First-principles data

- Rb2Bi2PaS6 [C2/m, #12]: r2SCAN+rVV10 shifted to the HSE06 gap calculated absorption onset relative to the band gap 0.19 eV, energy at which direct absorption first reaches 10 per micrometre 4.42 eV, linear absorption coefficient (direct transitions, 589 nm) 0.00 per μm, limiting efficiency of a 0.5-micrometre-thick solar cell based on the direct absorption spectrum 12.1 %
- TlOF [Pnma]: DFT (r2SCAN) electron DOS mass mde 0.32 m0, Nc at 300 K 4.5e+18 per cm³, energy separation to the next conduction band 3.46 eV, mh* 2.2 m0, effective hole mass for density of states calculations 6.4 m0, VB effective density of states at 300 K 4.1e+20 per cm³
- SrPt2InSn [P4/nmm]: DFT (r2SCAN) hyperbolic bandwidth 0.00 eV, mean imaginary part of the interband dielectric function from 800 to 2500 nm 35
- CaRu2SiAs [I4mm, #107]: DFT (r2SCAN) (ρλ)_max (worst transport axis) 16.9 ×10⁻¹⁶ Ω m²
- LiCd2InSe4 [Cm, #8]: DFT (r2SCAN) band gap Eg neglecting spin-orbit coupling (r2SCAN) 1.25 eV
- CoCrPaO6 [P-1, #2]: r2SCAN+U me* at 26° from the (010) plane normal 9.9 m0, electron m* at 4° relative to [011] 16 m0, electron effective mass at 23° from the normal to the bc plane 36 m0
- Ag2Au3Zn7 [P2/m, #10]: DFT (r2SCAN) unscreened Drude ħω_p 7.16 eV, smallest principal Drude plasma energy ħω_p 5.46 eV, lowest plasmon frequency 10.56 eV, localized surface plasmon resonance quality factor −ε1/ε2 at 633 nm 0.60, solar-weighted absorptance of an optically thick sample 26 %, visible light transmittance of a 10 nm film 18 %
- LaMg2Ni2 [I4/mmm]: DFT (r2SCAN) (remark: metallic, and in good metals electrons carry most of the heat) Pugh's ratio B/G 3.46, longitudinal wave velocity 4.23 km/s, transverse elastic wave velocity vt 1.93 km/s, mean acoustic wave velocity 2.18 km/s, Debye temp. 241 K, minimum lattice contribution to the thermal conductivity 0.62 W/m-K
- Sc2HfRu3Ge3 [Amm2, #38]: DFT (r2SCAN) net magnetization 0.0 Bohr magnetons per atom
- ScTaCo4 [F-43m, #216]: DFT (r2SCAN) L* value 82, a* value 0.00, yellowness (b*) 2, CIELAB chroma C* 2
- Zn2MnWO6 [P2_1/c, #14]: r2SCAN+U Vzz(Zn) -4.76 ×10²¹ V/m², asymmetry parameter of the electric field gradient at Zn 0.43, abs(CQ) for Zn 14.0 MHz, max. NQR freq. (Zn) 4.07 MHz, Vzz(Mn) -6.43 ×10²¹ V/m², asymmetry parameter of the electric field gradient at Mn 0.77
- Mg3Ni2Zn [Fd-3m]: DFT (r2SCAN) DOS at EF 0.62 per eV per atom